Crystal, Case, Theory, Remark, C_Q(¹⁷O) [MHz]
amorphous InGaZnO4 of low density (5.53 g/cm³), "O atom (bonded to 2 In and 2 Ga; 3.17 Å from the defect) at an O vacancy (charge 0; the missing O was bonded to 2 In and 1 Zn; nearest metals In at 1.6 Å, In at 1.9 Å, Zn at 3.4 Å, Zn at 3.4 Å and Zn at 3.5 Å)", HSE06 on r2SCAN geometries, "such values missed their lab check; a learned potential made the glass; the sign means little, as η is near 1", -2.46